DFT results

r²SCAN gives ordered Mg0.5Zn0.5SnSe1.5Te0.5 (Cm) a volume of 28.1 Å^3/atom.